Si2H6 adsorbed on bare GaN(10-10), coverage 1.01 per nm², intact
functional: r²SCAN+rVV10
remark: at best metastable, as a reacted form is lower in r2SCAN+rVV10
substrate deformation energy E_def,sub: 0.05 eV
distortion energy of the adsorbate, E_dist,ads: 0.08 eV
ΔE_int of the deformed adsorbate and slab: -0.87 eV
nonlocal correlation contribution to the adsorption energy (dispersion): -0.31 eV